Relaxed structures from a DFT study of C on O's site next to Sc on Hf's site in HfZrO4 (Pc); polar orthorhombic phase, Hf and Zr in alternate (001) planes, on the O site with 1 Hf and 2 Zr at a mean 2.11 Å

They can include metastable forms, forms that only their symmetry keeps from distorting, and reference structures, such as a clean host or a free molecule. Many lattices were held, and may come from another functional. Learned potentials proposed many of the starting structures, and made any amorphous part.

A supercell with the defect (1 C, 23 Hf, 95 O, 1 Sc and 24 Zr atoms, charge +2, net moment 1 μB), relaxed in HSE06:
144
Lattice="-5.2731 -10.1022 5.0861 -5.25 5.0511 -10.1482 5.2808 -5.0511 -10.1641" pbc="T T T"
Zr -0.131 -1.186 -17.758
O -1.415 -4.884 -16.479
O -1.38 0.183 -16.482
O -0.711 -2.211 -15.968
Hf -2.473 -6.273 -15.229
Hf 0.183 -3.893 -15.226
Hf -2.425 -1.187 -15.22
O -1.192 -4.895 -13.959
O -3.803 -0.182 -13.974
O -1.167 0.177 -13.973
O -3.821 -5.229 -13.913
O 0.729 -2.861 -13.46
O -2.03 -7.274 -13.447
O -4.554 -2.878 -13.409
O -1.905 -2.177 -13.439
Zr -0.157 -6.239 -12.694
Zr 2.478 -3.892 -12.711
Zr -2.753 -3.838 -12.672
Zr -0.145 -1.191 -12.705
Zr -2.768 1.187 -12.678
Zr -2.638 -9.005 -12.614
Zr -5.388 -6.004 -12.527
O 3.864 -4.899 -11.469
O -4.013 -10.273 -11.391
O -1.381 -9.955 -11.373
O 1.218 -5.22 -11.426
O -1.405 -4.878 -11.406
O -4.031 -0.172 -11.415
O -1.394 0.182 -11.417
O -4.008 -5.136 -11.337
O -3.443 -7.813 -11.056
O -0.766 -7.289 -10.918
O -5.998 -7.243 -10.938
O -3.338 -2.811 -10.864
O 1.927 -2.825 -10.92
O -5.975 -2.171 -10.858
O -0.706 -2.2 -10.898
O -3.31 2.161 -10.842
Hf -5.079 -8.913 -10.15
Hf -2.45 -6.211 -10.153
Hf 2.843 -6.235 -10.164
Hf 0.194 -3.865 -10.157
Hf -2.443 -11.326 -10.095
Hf 0.214 -8.903 -10.149
Hf -5.062 -3.788 -10.063
Hf -2.436 -1.153 -10.141
Hf -5.063 1.181 -10.142
O -3.803 -10.256 -8.878
O -1.164 -9.92 -8.893
O 1.427 -5.263 -8.903
O -3.798 -5.209 -8.86
O -6.439 -4.88 -8.874
O -1.173 -4.874 -8.893
O 4.061 -4.922 -8.89
O -3.824 -0.174 -8.878
O -6.456 0.189 -8.874
O -1.19 0.188 -8.887
O -4.52 -7.886 -8.404
O 0.715 -7.933 -8.351
O -7.165 -7.244 -8.367
O -1.912 -7.247 -8.402
O 3.343 -7.246 -8.355
O 0.805 -2.845 -8.389
O -7.176 -2.194 -8.356
O -1.887 -2.191 -8.361
O -4.535 2.216 -8.361
O -1.892 -12.268 -8.259
O -4.534 -2.85 -8.304
Zr -0.087 -11.234 -7.673
Zr -2.774 -8.895 -7.61
Zr 2.496 -8.902 -7.591
Zr -0.161 -6.256 -7.62
Zr -5.399 -6.214 -7.608
Zr 2.453 -3.98 -7.609
Zr -8.043 -3.866 -7.574
Zr -2.757 -3.861 -7.583
Zr -5.433 -1.166 -7.582
Zr -0.153 -1.19 -7.603
Zr -2.781 1.187 -7.605
O -1.425 -10.007 -6.351
O -9.206 -5.387 -6.378
O 1.241 -5.25 -6.354
O -4.073 -10.254 -6.34
O 1.19 -10.299 -6.308
O -4.022 -5.242 -6.317
O -6.644 -4.854 -6.305
O -1.388 -4.89 -6.335
O -4.049 -0.176 -6.329
O -1.403 0.174 -6.345
O 1.919 -2.852 -5.854
O -3.356 -7.916 -5.8
O 1.901 -7.915 -5.781
O -0.744 -7.294 -5.83
O -5.993 -7.239 -5.807
O -8.669 -2.874 -5.807
O -3.351 -2.859 -5.782
O -6.005 -2.2 -5.776
O -0.721 -2.211 -5.811
O -3.349 2.183 -5.775
O -0.735 -12.319 -5.406
Sc 0.227 -14.253 -5.196
Hf -2.612 -11.182 -5.133
Hf -5.124 -8.901 -5.072
Hf -7.697 -6.233 -5.055
Hf -2.451 -6.225 -5.064
Hf -5.076 -3.877 -5.064
Hf 0.193 -3.877 -5.077
Hf -2.455 -1.174 -5.078
Hf 0.172 -8.927 -5.045
C -0.53 -12.446 -4.066
O -3.857 -10.282 -3.804
O -1.27 -9.883 -3.793
O -3.814 -5.23 -3.795
O -9.076 -5.095 -3.766
O -6.418 -4.901 -3.776
O -1.182 -4.87 -3.822
O -3.845 -0.197 -3.814
O -1.209 0.179 -3.834
O -1.776 -12.381 -3.421
O -4.567 -7.922 -3.282
O -1.931 -7.209 -3.262
O -4.594 -2.875 -3.254
O 0.725 -2.869 -3.303
O -1.931 -2.188 -3.288
O -7.192 -7.218 -3.237
Zr -0.161 -1.204 -2.569
Zr -2.812 -8.878 -2.527
Zr -5.388 -6.258 -2.498
Zr -0.15 -6.218 -2.532
Zr -2.786 -3.865 -2.532
O -4.041 -10.28 -1.26
O -1.412 -4.857 -1.261
O -1.426 -9.876 -1.23
O -4.042 -5.22 -1.233
O -3.375 -7.879 -0.728
O -5.993 -7.253 -0.674
O -3.366 -2.841 -0.721
O -0.714 -2.196 -0.73
Hf -2.472 -11.288 0.026
Hf -5.085 -8.937 0.016
Hf -2.442 -6.217 0.007
O -3.838 -10.261 1.254
O -3.836 -5.242 1.291
O -4.587 -7.925 1.84
